Calculated properties

## Ti vacancy in a stack of amorphous HfO2 between TiN(001) electrodes with 5.2 more O per nm², interface 1, electrode-side interfacial plane, coordination 5 N + 1 O, 8.6×10^13 cm^-2
r²SCAN results
remark: one site in one model; includes another atom's leaving its site; not checked against measurements
formation energy at the electrode's Fermi level (against hcp Ti): 4.42 eV